r²SCAN with HSE06 band edges gives Cl at the O position (Cl(O)) in trigonal In4Sc2O9 (space group P-3c1) (at (0.04, 0.36, 0.92), Wyckoff 12g, synthesis conditions most conducive to this defect) (remark: further charges may be stable) a formation energy with Fermi level at valence band top (charge +1) of -1.22 eV.

r²SCAN with HSE06 band edges predicts that Li at the Cd position (Li(Cd)) in monoclinic CdMg5O6 (space group C2/m) (at the allowed chemical potentials that minimize its formation energy) has a formation energy with Fermi level at valence band top (charge 0) of 0.79 eV.